A (0001) slab of Ce<sub>2</sub>Ru<sub>3</sub>Ir<sub>3</sub>B<sub>4</sub> (P6/mmm) was studied in r2SCAN, where its surface energy σ equals 2.5 J/m2. A (113) slab of Pd<sub>5</sub>PbP (P4/mmm) was studied in r2SCAN, where its surface energy σ equals 1.2 J/m2. A (130) slab of HfZr<sub>5</sub>Si<sub>4</sub> (P4/m) was studied in r2SCAN, where its surface energy σ equals 2.2 J/m2. A (101) slab of YPtZn (Pnma) was studied in r2SCAN, where its surface energy σ equals 1.3 J/m2. Within r2SCAN, a (101) slab of Cd<sub>11</sub>Pd(CN<sub>2</sub>)<sub>12</sub> (C2/m) is found to have a surface energy σ of 0.4 J/m2. A (310) slab of Nb<sub>3</sub>Ru<sub>5</sub>B<sub>2</sub> (P4/mbm) was studied in r2SCAN, where its surface energy σ equals 3.0 J/m2. Within r2SCAN+rVV10, the (111) surface of Rh2NbIn (I4/mmm) is found to have a surface energy σ of 2.3 J/m2. Within r2SCAN, the (11-1) surface of NaV3O7 (C2) (remark: may be polar) is found to have a surface energy σ of 0.8 J/m2.